Calculated properties

crystal & case & functional & remark & electronic contribution to the reaction energy [eV] & Gibbs reaction energy at 200 °C, all gases at 1 bar each [eV] & Gibbs reaction energy at 300 °C, all gases at 1 bar each [eV] & Gibbs reaction energy at 400 °C, all gases at 1 bar each [eV] \\
\hline
reaction Ru(C6H6)(chd)(g) + 12 (CH3)2NNH2(g) → Ru(s) + 12 CH3NCH2(g) + 12 HCN(g) + 19 H2(g) & chd: 1,3-cyclohexadiene & r2SCAN+rVV10//rev-vdW-DF2 & this method missed its lab check, putting depositions too far uphill & 24.48 & -2.23 & -6.62 & -11.08 \\
reaction MoF5(g) + 5/2 H2(g) → Mo(s) + 5 HF(g) & - & rev-vdW-DF2 & this method missed its lab check, putting depositions too far uphill & 0.62 & -0.01 & -0.21 & -0.41 \\
rhodium growth via RhCl(CO)2(gas) + 1/3 Al(CH3)3(gas) → Rh(solid) + 1/3 AlCl3(gas) + 1/2 C2H6(gas) + 2 CO(gas) & - & optB88-vdW//rev-vdW-DF2 & this method missed its lab check, putting depositions too far uphill & -0.87 & -1.67 & -1.82 & -1.98 \\
the reaction MoBr4(g) + 4 SiH3N(CH3)2(g) → MoSi2(s) + 4 HN(CH3)2(g) + 2 SiBr2(g) + 4 H2(g) & - & r2SCAN+rVV10//rev-vdW-DF2 & this method missed its lab check, putting depositions too far uphill & 0.53 & -2.23 & -2.80 & -3.38 \\
reaction Ir(CH2CHCHCH2)Cp(g) + 2 HCHO(g) → Ir(s) + 9/2 C2H2(g) + 2 CO(g) + 3 H2(g) & - & RPBE//rev-vdW-DF2 & this method missed its lab check, putting depositions too far uphill & 8.89 & 3.31 & 2.33 & 1.35 \\